* SnAsSe, sheet: r2SCAN+rVV10 ionization potential (IP) 6.08 eV
* GaS, two-dimensional (2D) nanosheet: PBE+D3(BJ) ionization potential (IP) 6.36 eV